crystal; symmetry; functional; shear modulus [GPa]; Young's modulus [GPa]; Poisson ratio; density [g/cm³]; hydrostatic bulk modulus [GPa]; universal anisotropy index
Fe2Pd7; Fmmm; r²SCAN; 60.4; 163; 0.35; 10.9; 179; 1.3
AlPdTiZn; F-43m; r²SCAN; 39.6; 109; 0.38; 6.90; 146; 7.5
Cr4GaSe8Zn; F-43m; r²SCAN; 30.6; 80.1; 0.31; 5.43; 69.4; 0.63
MgMn2O12V4; C2; r²SCAN+U; 28.6; 76.9; 0.35; 3.53; 81.3; 0.73
D024 ZrPd3; P63/mmc; r²SCAN; 85.1; 222; 0.30; 10.7; 187; 0.09
C24H46Cl2P2Pd; P-1; r²SCAN+rVV10; 6.3; 16.1; 0.29; 1.53; 12.4; 2.2
ZrPt6Sn; P4/mmm; r²SCAN; 79.8; 214; 0.34; 17.6; 226; 0.24
NbPd2; Immm; r²SCAN; 79.7; 212; 0.33; 10.9; 211; 1.2
AgAlGe2O6; C2/c; r²SCAN; 23.8; 62.6; 0.32; 4.54; 46.7; 2.0
CCrGaMo; P-6m2; r²SCAN; 105; 263; 0.26; 7.62; 180; 0.03
CaPt2Sr3; C2/m; r²SCAN; 14.4; 36.9; 0.28; 5.54; 27.8; 0.66
Hf4PdRh; Cmmm; r²SCAN; 64.5; 169; 0.31; 13.5; 151; 0.20